Ta2RuAl3 [No. 166] / r2SCAN meta-GGA / ΔH_f -0.49 eV atom⁻¹
W3TiC4 [No. 187] / WC (remark: doubtful: it includes the strain energy of another functional's geometry) / ΔH_f -0.24 eV atom⁻¹
Zn3CdAs4P4 [No. 1] / DFT-LDA / ΔH_f -0.07 eV atom⁻¹
silver thioaluminate [No. 5] / DFT (PBEsol) / ΔH_f -0.68 eV atom⁻¹
Zr2SiGeO8 [No. 119] / DFT (PBEsol) / ΔH_f -2.94 eV atom⁻¹
Ni2InSn [P4/mmm] / DFT-LDA / ΔH_f -0.13 eV atom⁻¹
Mg2AgAlSe4 [I-42m] / HSE06 hybrid DFT / ΔH_f -1.10 eV atom⁻¹
Ti3C2 [No. 164] / r2SCAN+SOC / ΔH_f -0.90 eV atom⁻¹
SnSi4C [No. 44] / vdW-DF3-opt1 / ΔH_f 0.35 eV atom⁻¹
Ba3Ca [No. 65] / r2SCAN+SOC / ΔH_f 0.03 eV atom⁻¹
Ti3TaAl2C2 [P3m1] / r2SCAN meta-GGA / ΔH_f -0.80 eV atom⁻¹
LaInTe2 [No. 160] / rSCAN (remark: doubtful: it includes the strain energy of another functional's geometry) / ΔH_f -1.19 eV atom⁻¹
In4N2S2Se [No. 12] / HSE06 hybrid DFT / ΔH_f -0.14 eV atom⁻¹
In4Al2P3Sb3 [No. 156] / r2SCAN meta-GGA / ΔH_f -0.30 eV atom⁻¹
Ba3B2Ti3O12 [No. 189] / r2SCAN meta-GGA / ΔH_f -3.22 eV atom⁻¹
TiVCo2Sb2 [No. 115] / TM / ΔH_f -0.45 eV atom⁻¹